## freestanding HfO2 membrane with (011) faces and 8 cation layers, derived from the polar oIII polymorph (Pca2_1), P_s along c, 2 × (OH⁻ on the + face, H⁺ on the − face) adsorbed per cell of area 37 Å²
HSE06 on r2SCAN+rVV10 geometries results
remark: not checked against measurements; it may have no barrier to the lower form; sensitive to the arrangement of H; only metastable; the k-mesh can miss a band edge
ionisation energy of the positively polarised face: 6.71 eV
ionization energy of the negative polar surface: 5.96 eV
P+ surface electron affinity: 1.87 eV
depth of the conduction band minimum below the vacuum level of the negative polar face: 1.12 eV
calculated band gap (counting any surface states): 4.84 eV

## m-ZrO2 (110) slab in vacuum (P21/c, 8 cation layers), bare slab, in-plane cell relaxed, areas from the unrelaxed cell
r2SCAN+rVV10 results
remark: the same calculation in HSE06 missed its lab check; the k-mesh can miss a band edge
average bulk-referenced IP of the two surfaces: 6.16 eV

## a free-standing (010) film of 2 cation layers cut from polar orthorhombic (Pca21) Hf0.5Zr0.5O2, polar axis c, Hf and Zr in alternate planes, with 2 H2O taken up on each face per 27 Å² cell
HSE06 on r2SCAN+rVV10 geometries results
remark: this method missed its lab check; sensitive to the arrangement of H; the k-mesh can miss a band edge
average bulk-referenced IP of the two surfaces: 7.79 eV